{"formula": "a-InGaZnO4 obtained at a quenching rate of 3 K ps⁻¹", "case": "O atom (bonded to 2 In, 1 Ga and 1 Zn at 1.91 to 2.20 Å), non-defective cell, melt-quench realization 1", "xc": "LAK on r²SCAN geometries", "remark": "such values missed their lab check; a learned potential made the glass", "nuclear quadrupole coupling constant C_Q of ¹⁷O [MHz]": 3.49}
{"formula": "non-crystalline In–Ga–Zn oxide with [In]:[Ga]:[Zn] = 10:1:1", "case": "O atom (bonded to 4 In at 2.14 to 2.28 Å), non-defective cell, melt-quench realization 4", "xc": "r²SCAN with semicore states", "remark": "such values missed their lab check; a learned potential made the glass", "nuclear quadrupole coupling constant C_Q of ¹⁷O [MHz]": -2.27}
{"formula": "In2O3 in the amorphous state", "case": "O atom (bonded to 4 In; 3.36 Å from the defect) at interstitial H (charge +1; as a hydroxyl; nearest metals In at 2.5 Å, In at 2.6 Å, In at 2.7 Å, In at 2.8 Å and In at 3.0 Å)", "xc": "DFT-r2SCAN", "remark": "such values missed their lab check; a learned potential made the glass", "nuclear quadrupole coupling constant C_Q of ¹⁷O [MHz]": -3.57, "quadrupolar asymmetry": 0.56}
{"formula": "amorphous In-Ga mixed oxide with a molar In-to-Ga ratio of 3:1", "case": "O atom (bonded to 3 In and 1 Ga; 3.00 Å from the defect) at an O vacancy holding one H (charge -1; as H on metal; the missing O was bonded to 3 In and 1 Ga; nearest metals Ga at 1.3 Å, In at 1.7 Å, In at 2.6 Å, In at 2.6 Å and In at 3.7 Å)", "xc": "LAK on r²SCAN geometries", "remark": "such values missed their lab check; a learned potential made the glass; metals trap two of the electrons, and in HSE06 such forms are almost never as stable as charge +1", "nuclear quadrupole coupling constant C_Q of ¹⁷O [MHz]": 2.79}
{"formula": "amorphous In-Zn oxide (In:Zn = 1:3)", "case": "O atom (bonded to 2 In and 2 Zn; 2.64 Å from the defect) at interstitial H (charge -1; as H on metal; nearest metals In at 2.0 Å, In at 2.1 Å, Zn at 2.4 Å, Zn at 2.6 Å and Zn at 2.7 Å)", "xc": "DFT-r2SCAN", "remark": "such values missed their lab check; a learned potential made the glass; usually not the lowest form at this charge; the sign means little, as η is near 1", "nuclear quadrupole coupling constant C_Q of ¹⁷O [MHz]": -2.06, "quadrupolar asymmetry": 0.95}
{"formula": "non-crystalline In–Ga–Zn oxide with [In]:[Ga]:[Zn] = 1:1:4", "case": "O atom (bonded to 4 Zn; 3.86 Å from the defect) at an O vacancy holding two H (charge 0; as two H on metals; the missing O was bonded to 1 Ga and 2 Zn; nearest metals Zn at 1.8 Å, Zn at 1.9 Å, Ga at 2.4 Å, Zn at 3.3 Å and Ga at 3.3 Å)", "xc": "HSE06 on r²SCAN geometries", "remark": "such values missed their lab check; a learned potential made the glass; the sign means little, as η is near 1", "nuclear quadrupole coupling constant C_Q of ¹⁷O [MHz]": 2.44}
{"formula": "non-crystalline In–Ga–Zn oxide with [In]:[Ga]:[Zn] = 1:4:1", "case": "O atom (bonded to 2 Ga and 1 Zn; 3.84 Å from the defect) at interstitial H (charge +1; as a hydroxyl; nearest metals Ga at 2.5 Å, Zn at 2.5 Å, In at 3.0 Å, Ga at 3.4 Å and In at 3.4 Å)", "xc": "LAK on r²SCAN geometries", "remark": "such values missed their lab check; a learned potential made the glass", "nuclear quadrupole coupling constant C_Q of ¹⁷O [MHz]": 5.43}
{"formula": "amorphous In-Ga-Zn oxide (In:Ga:Zn = 3:1:1)", "case": "O atom (bonded to 4 In; 2.99 Å from the defect) (the lower in coupling of 2 such) at interstitial H (charge -1; as H on metal; nearest metals In at 2.0 Å, In at 2.0 Å, In at 2.8 Å, In at 2.9 Å and In at 3.0 Å)", "xc": "DFT-r2SCAN", "remark": "such values missed their lab check; a learned potential made the glass; usually not the lowest form at this charge; includes a lasting rearrangement of the glass", "nuclear quadrupole coupling constant C_Q of ¹⁷O [MHz]": 0.94, "quadrupolar asymmetry": 0.45}
{"formula": "amorphous Ga-Zn mixed oxide with a molar Ga-to-Zn ratio of 1:2", "case": "O atom (bonded to 4 Zn; 3.42 Å from the defect) at interstitial H (charge +1; as a hydroxyl; nearest metals Zn at 2.5 Å, Zn at 2.5 Å, Zn at 2.7 Å, Zn at 2.9 Å and Zn at 3.2 Å)", "xc": "DFT-r2SCAN", "remark": "such values missed their lab check; a learned potential made the glass; includes a lasting rearrangement of the glass", "nuclear quadrupole coupling constant C_Q of ¹⁷O [MHz]": 5.01, "quadrupolar asymmetry": 0.27}
{"formula": "amorphous In-Ga mixed oxide with a molar In-to-Ga ratio of 1:1", "case": "O atom (bonded to 4 In; 2.67 Å from the defect) at an O vacancy (charge 0; the missing O was bonded to 3 In; nearest metals In at 1.8 Å, In at 2.0 Å, In at 2.0 Å, Ga at 3.2 Å and In at 3.6 Å)", "xc": "LAK on r²SCAN geometries", "remark": "such values missed their lab check; a learned potential made the glass", "nuclear quadrupole coupling constant C_Q of ¹⁷O [MHz]": 2.07}
{"formula": "non-crystalline In–Ga–Zn oxide with [In]:[Ga]:[Zn] = 5:1:6", "case": "O atom (bonded to 3 In and 1 Zn at 2.06 to 2.23 Å), non-defective cell, melt-quench realization 1", "xc": "LAK on r²SCAN geometries", "remark": "such values missed their lab check; a learned potential made the glass", "nuclear quadrupole coupling constant C_Q of ¹⁷O [MHz]": 2.20}
{"formula": "amorphous Ga-Zn mixed oxide with a molar Ga-to-Zn ratio of 1:1", "case": "O atom (bonded to 1 Ga and 2 Zn; 3.42 Å from the defect) at an O vacancy holding one H (charge -1; as H on metal; the missing O was bonded to 2 Ga and 2 Zn; nearest metals Ga at 1.5 Å, Ga at 1.6 Å, Zn at 1.9 Å, Zn at 2.4 Å and Zn at 2.9 Å)", "xc": "DFT-r2SCAN", "remark": "such values missed their lab check; a learned potential made the glass; metals trap two of the electrons, and in HSE06 such forms are almost never as stable as charge +1", "nuclear quadrupole coupling constant C_Q of ¹⁷O [MHz]": -3.67, "quadrupolar asymmetry": 0.72}